Calculated properties

Compound & Symmetry & Case & Theory & Remark & Result & expt. \\
\hline
CrMn$_{2}$GeS$_{6}$ & R3 & [0001] axis strained uniaxially by +4.5% & GGA-PBEsol & - & mean transverse strain -1.272 % & - \\
Pb$_{4}$SSe$_{2}$Te & Cccm & - & MN12-SX & - & onset of strong absorption (10 per μm) 2.070 eV; reflectance at 589 nm 46.60 %; refractive index at 589 nm 5.248; refractive index at 193 nm 0.731; extinction coefficient at 193 nm 1.728 & - \\
Co-Pd-Ni compound Co$_{3}$Pd$_{4}$Ni & Pmm2 & [010] axis strained uniaxially by +1% & GGA-PBEsol & - & density of states within about 0.2 eV of the Fermi level 1.185 states/eV per atom; spin polarisation near the Fermi level -76.88 %; largest spin moment on one atom 1.995 μB; energy relative to the unstrained cell 1.128 meV/atom; uniaxial stress, positive in tension 2.707 GPa & - \\
RuCoSi4 & R-3m & at 20 GPa & GGA-PBEsol & - & volume 12.5 Å³ per atom & - \\
ScZn$_{2}$PN$_{4}$ & I$\bar{4}$ & same cell size and shape as Zn$_{2}$GaPN$_{4}$ & RS-DDH & - & computed smallest direct gap 4.469 eV & - \\
tantalum tungsten vanadium selenide TaWV$_{2}$Se$_{8}$ & Imm2 & treated as non-magnetic & r²SCAN+D3(BJ) & - & lattice constant a 3.350 Å; lattice constant b 25.15 Å; lattice constant c 5.804 Å; density 7.461 g/cm³; mean distance to the nearest neighbour 2.510 Å & - \\
zinc selenate & I4$_{1}$/a & +1.5% strain along the [100] axis, no transverse cell relaxation & LDA & - & computed smallest direct gap 2.268 eV & - \\
rubidium potassium mercury telluride RbKHgTe & F$\bar{4}$3m & - & HSE & - & bulk modulus 14 GPa & - \\
TiLa$_{2}$N$_{2}$S$_{2}$ & I4/mmm & - & GGA-PBEsol & - & volume 17.0 Å³ per atom & - \\
Mg5S3Se2 & Immm & - & GGA-PBEsol & - & transverse speed of sound in a polycrystal 3.854 km/s; elastic Debye temperature 479.8 K & - \\
niobium vanadium selenide Nb$_{3}$VSe$_{10}$ & Pm & - & PET-MAD-S 1.6+D3(BJ) (machine-learned potential) & - & volume 26.6 Å³ per atom & - \\
calcium scandium bismuth oxide Ca$_{2}$ScBiO$_{6}$ & Fm$\bar{3}$m & - & AK13 & - & mean electron mass 0.51 electron masses & - \\
BaSrCdLaTe4 & P2/m & - & HISS & - & volume 35.9 Å³ per atom & - \\
NiSr$_{3}$N$_{2}$O & P4/mmm & under biaxial strain of -0.75% in the (001) plane & GGA-PBEsol & doubtful: the gap is so narrow that the bands may be inverted & mean electron mass 2.82 electron masses & - \\
Cu3Au-type Pt$_{3}$V & - & +3% biaxial strain in (001), no Poisson relaxation & r²SCAN & - & density of states within about 0.2 eV of the Fermi level 0.931 states/eV per atom; spin polarisation near the Fermi level 51.64 %; largest spin moment on one atom 1.710 μB; energy relative to the unstrained cell 39.88 meV/atom; mean in-plane stress, positive in tension 13.43 GPa & unstrained Pt3V (phase not stated): ordered moment 1 μB (for V, 1.7 K, atomically ordered) \\
33R-silicon carbide & R3m & P = 12 GPa & r²SCAN & - & mean electron mass 0.45 electron masses & SiC (phase not stated) at ambient pressure: electron mass 0.6 m_e \\
CuIr7 & Fm-3m & -3% biaxial strain in the (001) plane & r²SCAN+SOC & doubtful: the average over energy may be far from the value at the Fermi level itself, and can even change the other way & density of states within about 0.2 eV of the Fermi level 1.058 states/eV per atom & - \\
silver scandium selenide AgScSe$_{2}$ & P4$_{2}$/m & - & GGA-PBEsol & - & mean electron mass 1.16 electron masses & - \\
Mn-Cu-Zn compound MnCu$_{3}$Zn$_{4}$ & P4/mmm & under biaxial strain of -1.5% in the (100) plane & r²SCAN & doubtful & volume 12.9 Å³ per atom & - \\
L21 Ir$_{2}$MnSi & - & - & HSE & - & computed band gap 0.00 eV & - \\
Ga4In3N7 & R3m & - & HSE & - & computed band gap 1.69 eV & - \\
Rb-Hg-Bi compound RbHg$_{4}$Bi$_{3}$ & P4/mmm & - & LDA & - & volume 30.7 Å³ per atom & - \\
cadmium zinc telluride CdZnTe$_{2}$ & R3m & -3% biaxial strain in (0001), no Poisson relaxation & bond-order (force field) & without LO-TO splitting & top optical phonon 242 cm⁻¹ & - \\
Ru$_{2}$NdAsP & I4mm & same cell size and shape as LaRu$_{2}$AsP & WC & - & net moment 0.71 μB per atom & - \\